* 4H-SiC (P63mc), B on Si's site next to Mg on Si's site, 4H polytype, charge -1, spin 1, on the quasi-cubic site of Si and the quasi-cubic site of Si, about C1 symmetry, nucleus: C with 1 B at 1.78 Å and 3 Si at 1.88 to 1.90 Å, 2.63 Å from the atom with the most spin: hybrid DFT (HSE06) (remark: the ground state is unsure) smallest-magnitude principal component of the carbon-13 HFC tensor 24.4 MHz, middle principal component of the carbon-13 HFC tensor (ordered by magnitude) 24.7 MHz, A(¹³C) principal value (largest in magnitude) 39.1 MHz, core contribution to A_iso(¹³C) -5.01 MHz
* cubic carbon (C) (#227), tin-vacancy complex (Sn_C–V_C), charge +1, spin 1/2, about C2h symmetry, nucleus: C with 3 C at 1.51 Å and 1 Sn at 2.09 Å, with the most spin, mean of 2 alike: hybrid DFT (HSE06) smallest-magnitude principal component of the carbon-13 HFC tensor 46.6 MHz, middle principal component of the carbon-13 HFC tensor (ordered by magnitude) 47.1 MHz, A(¹³C) principal value (largest in magnitude) 133 MHz, core contribution to A_iso(¹³C) -33.2 MHz